HSE06 predicts that the (110) surface of HfZrAg2 in P4mm (4.8 Å film) has a work function of 3.99 eV. PBEsol predicts that a film, in (010) orientation, of Nb3WMo2 (~8 Å slab cut parallel to {100} of the tetragonal parent structure, with Re occupying the outermost Mo sites) has a mean distance to the nearest neighbour of 2.604 Å, a height between the outermost atoms of 6.391 Å and a distance from a replaced site to the nearest atom of the rest of the film of 2.545 Å. HISS predicts that a (100)-oriented K2CaSn2S4 surface in #12 (13.0 Å thick layer) has a calculated smallest direct gap of 1.976 eV. HSE06 gives a Zn substitutional on Cu (Zn_Cu) in KNa2Cu3P2 in #166 (1 of 12 replaced) a calculated widest gap near the Fermi level of 1.144 eV and a calculated gap between filled and empty levels of 0.000 eV. PBEsol gives a (11-20)-oriented MgPb2S3 surface in #164 (12.0 Å thick layer) (remark: doubtful: the cells may differ in a second way, such as a distortion that only some of them made, so their differences needn't come from the stated change) a calculated smallest direct gap of 1.333 eV. PBEsol gives a (100)-oriented SrCuNiF6 surface in #5 (10.8 Å thick layer) a magnetic moment of 0.33 μB per atom. HSE06 predicts that a Sn substitutional on In (Sn_In) in ordered PdIn0.5Ga0.5 in #123 (1 of 8 replaced) has a density of states within about 0.4 eV of the Fermi level of 0.270 states/eV per atom. r²SCAN+rVV10 predicts that a (11-20)-oriented Li4SrBi2 surface in #166 (11.9 Å thick layer) has a surface energy of 0.74 J/m². HISS predicts that a film, in (010) orientation, of K2NaGaAs2 (ca. 7 Å thick) has an ionization energy of 2.51 eV. PBEsol predicts that a (100)-oriented Ag4Zn5 surface in #139 (4.1 Å thick layer) has a density of states within about 0.2 eV of the Fermi level of 0.497 states/eV per atom. optB88-vdW predicts that neutral Rb on the Ca site (Rb_Ca) in RbCaCl3 in #161 (40-atom simulation cell, with respect to the elemental phases) (remark: doubtful: it includes the strain energy of another functional's geometry) has a formation energy of 4.82 eV. r2SCAN predicts that a Sn substitutional on Bi (Sn_Bi) in Ca2ScBiO6 in #14 (1 of 4 replaced) has a substitution energy of -0.73 eV. PBEsol gives PtNiCu6 in #12 a density of states within about 0.2 eV of the Fermi level of 0.421 states/eV per atom, a shear modulus (Hill average) of 61.02 GPa, a Young's modulus (Hill average) of 165.4 GPa, a Poisson's ratio (Hill average) of 0.355, a longitudinal speed of sound in a polycrystal of 4.915 km/s and a transverse speed of sound in a polycrystal of 2.329 km/s. optB88-vdW gives the (010) surface of Ba2Se3 in P-1 (4.9 Å film) an electron affinity of 2.38 eV. LDA predicts that a neutral La vacancy (8-fold site) in La3Sn4Bi in I4/mcm (32-atom cell) has a density of states within about 0.4 eV of the Fermi level of 0.505 states/eV per atom. optB88-vdW predicts that Tl2ReCl2Br4 in #12 (remark: not the ground state; doubtful: it includes the strain energy of another functional's geometry) has a formation energy of -1.04 eV per atom. optB88-vdW predicts that a (110)-oriented VPd2Au2 surface in #139 (5.9 Å thick layer) has a work function of 5.20 eV. HSE06+D3(BJ) predicts that a N substitutional on O (N_O) (site 4 of 6) in VO3 in #12 (1 of 24 replaced) (remark: doubtful) has a calculated widest gap near the Fermi level of 1.112 eV. HSE03 predicts that a film, in (010) orientation, of TiRu3Al2 (film thickness ~13 Å, {110}-oriented with respect to the parent cubic axes, Ag in place of the outermost Al) has a work function of 4.60 eV. r²SCAN+rVV10 predicts that the (101) surface of CaCu8As4 in I4/m (3.6 Å film) (remark: doubtful: it includes the strain energy of another functional's geometry) has a surface energy of 1.11 J/m². PBEsol predicts that La3Ag2Zn in #123 has a bulk modulus of 56 GPa. PBEsol gives La2AuZnSi2 in #187 a volume of 22.4 Å³ per atom. PBEsol gives a Sb substitutional on Si (Sb_Si) (site 2 of 3) in Fe11Si5 in #221 (1 of 10 replaced) a density of states within about 0.4 eV of the Fermi level of 0.807 states/eV per atom, a net spin moment of the cell of 25.67 μB and a largest spin moment on one atom of 2.619 μB. PBEsol predicts that neutral Cu on the Y site (Cu_Y) (next to 2 Cu and 5 Pd) in Y4Pd3Cu in #25 (32-atom simulation cell, with respect to the elemental phases) has a formation energy of 2.16 eV.